Computed values

## GaAs (F-43m, no. 216), ordered alloy with Al substituting for 1 of 8 Ga atoms, Ga7AlAs8 (F-43m), uncharged cell, stretched in the [111] direction with all other strains free to relax
r2SCAN meta-GGA results
E_strain at tensile strain ε = 15%: 173.5 meV/atom
E_strain at tensile strain ε = 17.5%: 219.0 meV/atom

## CoSi2 (Fm-3m), fluorite-type structure, in biaxial tension in (100), equal strains in the plane, free along its normal
r2SCAN meta-GGA results
remark: past the first instability in r2SCAN
elastic strain energy per atom under a biaxial strain of 14%: 334.4 meV/atom
elastic strain energy per atom under a biaxial strain of 16%: 425.7 meV/atom
elastic strain energy per atom under a biaxial strain of 18%: 523.4 meV/atom
elastic strain energy per atom under a biaxial strain of 20%: 626.3 meV/atom
elastic strain energy per atom under a biaxial strain of 22%: 733.0 meV/atom
elastic strain energy per atom under a biaxial strain of 24%: 842.6 meV/atom

## cubic Ag (Fm-3m, no. 225), stretched along [110], otherwise unconstrained
r2SCAN meta-GGA results
E_strain at tensile strain ε = 1%: 0.4 meV/atom
E_strain at tensile strain ε = 2.5%: 2.2 meV/atom
E_strain at tensile strain ε = 5%: 7.6 meV/atom
E_strain at tensile strain ε = 6.2%: 10.9 meV/atom
E_strain at tensile strain ε = 6.9%: 12.6 meV/atom
E_strain at tensile strain ε = 7.5%: 14.3 meV/atom

## Ge (Fd-3m), in shear on (111) along [11-2], other stresses relaxed
r2SCAN meta-GGA results
stored elastic energy under 21% shear deformation: 113.4 meV/atom
stored elastic energy under 24.5% shear deformation: 144.8 meV/atom
stored elastic energy under 28% shear deformation: 177.0 meV/atom
stored elastic energy under 31.5% shear deformation: 209.2 meV/atom
stored elastic energy under 35% shear deformation: 241.5 meV/atom
stored elastic energy under 38.5% shear deformation: 273.2 meV/atom

## Al2O3 (R-3c), corundum-type structure, in shear on (0001) along [-1100], other stresses relaxed
r2SCAN meta-GGA results
remark: past the first instability in r2SCAN
stored elastic energy under 21% shear deformation: 157.1 meV/atom
stored elastic energy under 22.8% shear deformation: 179.1 meV/atom
stored elastic energy under 24.5% shear deformation: 200.6 meV/atom

## cubic AuAl2 (Fm-3m, no. 225), cubic fluorite, shear plane (001), shear direction [100], all other σij = 0
r2SCAN meta-GGA results
remark: the structure may change to another form before the highest stress
stored elastic energy under 14.9% shear deformation: 53.2 meV/atom
stored elastic energy under 15.8% shear deformation: 58.4 meV/atom
stored elastic energy under 17.5% shear deformation: 68.9 meV/atom
stored elastic energy under 21% shear deformation: 90.9 meV/atom
stored elastic energy under 23.2% shear deformation: 104.6 meV/atom
stored elastic energy under 24.5% shear deformation: 112.5 meV/atom

## cubic C (Fd-3m, no. 227), stretched along [210], otherwise unconstrained
r2SCAN meta-GGA results
E_strain at tensile strain ε = 1%: 1.9 meV/atom
E_strain at tensile strain ε = 2.5%: 12.0 meV/atom
E_strain at tensile strain ε = 5%: 46.4 meV/atom
E_strain at tensile strain ε = 7.5%: 100.2 meV/atom
E_strain at tensile strain ε = 10%: 170.3 meV/atom
E_strain at tensile strain ε = 12.5%: 253.9 meV/atom

## cubic Ta (Im-3m, no. 229), uniaxial strain ⊥ (111), zero transverse strain
r2SCAN meta-GGA results
remark: past the first instability in r2SCAN
E_strain at tensile strain ε = 45%: 1410.8 meV/atom
E_strain at tensile strain ε = 48%: 1533.9 meV/atom
E_strain at tensile strain ε = 51%: 1656.1 meV/atom
E_strain at tensile strain ε = 54%: 1777.1 meV/atom

## Si (Fd-3m), ordered alloy with Sb on 1 of 16 Si sites, neutral Si15Sb cell of symmetry F-43m, in tension along [111], other stresses relaxed
r2SCAN meta-GGA results
E_strain at tensile strain ε = 1%: 0.9 meV/atom
E_strain at tensile strain ε = 2.5%: 5.7 meV/atom
E_strain at tensile strain ε = 5%: 22.7 meV/atom
E_strain at tensile strain ε = 7.5%: 51.0 meV/atom
E_strain at tensile strain ε = 10%: 89.8 meV/atom
E_strain at tensile strain ε = 12.5%: 136.3 meV/atom

## HfO2 (P21/c), baddeleyite structure, axes a < b < c, β = 100°, in biaxial tension in (010), equal strains in the plane, free along its normal
r2SCAN meta-GGA results
remark: past the first instability in r2SCAN
elastic strain energy per atom under a biaxial strain of 5%: 53.7 meV/atom
elastic strain energy per atom under a biaxial strain of 6%: 74.9 meV/atom
elastic strain energy per atom under a biaxial strain of 7%: 96.4 meV/atom
elastic strain energy per atom under a biaxial strain of 8%: 116.4 meV/atom

## hexagonal ZrB2 (P6/mmm, no. 191), AlB2-type crystal, [2-1-10] shear loading on (0001), cell otherwise free to relax
r2SCAN meta-GGA results
remark: past the first instability in r2SCAN
stored elastic energy under 24.5% shear deformation: 405.6 meV/atom
stored elastic energy under 28% shear deformation: 500.6 meV/atom
stored elastic energy under 31.5% shear deformation: 594.9 meV/atom
stored elastic energy under 35% shear deformation: 686.1 meV/atom

## Rh (Fm-3m), in compression along [111], other stresses relaxed
r2SCAN meta-GGA results
remark: run without spin, though a magnetic state lies lower at the highest stress; past the first instability in r2SCAN
deformation energy (17% compressive strain): 729.9 meV/atom
deformation energy (18% compressive strain): 796.1 meV/atom